First-principles data

At the r²SCAN level, the (03-31) face of Nb9O (niobium oxide) (space group P-3m1) shows a WF of 4.42 eV. According to r²SCAN, the (0001) face of Rh12Pt2As7 (rhodium platinum arsenide) (space group R-3) has a WF of 4.73 eV. At the r²SCAN level, the (110) face of Y3Pd intermetallic (space group Pnma) shows a WF of 3.35 eV. According to r²SCAN, the (130) face of Sc2PtGe6 (scandium platinum germanide) (space group Cmmm) has a WF of 4.69 eV. At the r²SCAN level, the (510) surface of Co7Al3 (space group C2/m) shows a WF of 4.90 eV. According to r²SCAN, the (30-31) surface of epsilon-NiIn (space group P6/mmm) (no spin) has a WF of 4.31 eV. According to r²SCAN, the (010) face of CrB-type calcium monosilicide has a WF of 1.90 eV. At the r²SCAN level, the (10-11) surface of YHf2 (space group P6/mmm) shows a WF of 3.62 eV. At the PBEsol level, the (100) face of CeCoGa intermetallic (space group C2/m) (spin polarization neglected) shows a WF of 3.40 eV. According to r²SCAN, the (01-12) surface of BiSc2ZrS2 (space group P-3m1) has a WF of 3.41 eV. At the r²SCAN level, the (112) face of SrCu2Ge2 (strontium copper germanide) (space group I4/mmm) shows a WF of 3.95 eV. According to r²SCAN, the (001) face of TaInSi (tantalum indium silicide) (space group P4/nmm) has a WF of 3.49 eV. According to r²SCAN, the (11-20) face of MnAg3In2 intermetallic (space group P-3m1) has a WF of 4.32 eV. At the r²SCAN level, the (0001) face of D019 Co3W (space group P63/mmc) shows a WF of 5.04 eV. At the r²SCAN level, the (10-10) face of CdHf2Zr2N3 (cadmium hafnium zirconium nitride) (space group P63/mmc) shows a WF of 3.29 eV. At the r²SCAN level, the (109) face of Er5Pd2Cu2 intermetallic (space group I4/mmm) shows a WF of 3.34 eV.